When praseodymium gallate (PrGaO$_{3}$) (#221) is calculated with r2SCAN meta-GGA, the formation enthalpy is -2.9 eV atom⁻¹.

We ran r2SCAN meta-GGA on the calcium nickel palladium oxide Ca$_{2}$NiPdO$_{6}$ (#146) and found that its formation enthalpy is -1.7 eV atom⁻¹.

We ran SevenNet-l3i5 (machine-learned potential) on BaSrMgGa$_{2}$As$_{4}$ (#8) and found that its formation enthalpy is -0.7 eV atom⁻¹.

We ran SCAN+rVV10 on TmMn2Ge2 (I4/mmm) (remark: doubtful: it includes the strain energy of another functional's geometry) and found that its formation enthalpy is -0.5 eV atom⁻¹.

We ran PET-MAD-S 1.6 (machine-learned potential) on Ti$_{2}$W$_{2}$Cu$_{3}$ intermetallic (#156) and found that its formation enthalpy is 0.1 eV atom⁻¹.

We ran r2SCAN meta-GGA on the iridium cobalt palladium silicide IrCo$_{2}$PdSi$_{4}$ (#47) and found that its formation enthalpy is -0.2 eV atom⁻¹.

We ran vdW-DF-cx on Pb$_{4}$ZnSeTe$_{4}$ (#139) (remark: doubtful: it includes the strain energy of another functional's geometry) and found that its formation enthalpy is -0.3 eV atom⁻¹.

When KHCl$_{2}$ (#11) is calculated with HSE06 hybrid DFT (remark: doubtful: it includes the strain energy of another functional's geometry), the formation enthalpy is -1.3 eV atom⁻¹.

When TaTi2W3Al2 (C2) is calculated with PET-OMat-S (machine-learned potential), the formation enthalpy is -0.1 eV atom⁻¹.

When 3R beta-CuCNS (#160) is calculated with DFT-LDA, the formation enthalpy is 0.1 eV atom⁻¹.

We ran PET-OMat-S (machine-learned potential) on Sc$_{2}$CrPd$_{9}$ intermetallic (#123) and found that its formation enthalpy is -0.6 eV atom⁻¹.

When FePb$_{2}$C$_{6}$N$_{6}$ (#147) is calculated with DFT-LDA (remark: doubtful: it includes the strain energy of another functional's geometry), the formation enthalpy is 0.2 eV atom⁻¹.